| Compound | Symmetry | Theory | Energy above the ground-state hull [meV per atom] | Cohesion energy [eV/atom] | Mass per unit volume [g/cm3] | Formation energy with SOC [eV/atom] |
|---|---|---|---|---|---|---|
| Sr3Th3PuN8 | R-3m | r2SCAN meta-GGA | 73 | 5.71 | 7.84 | -1.422 |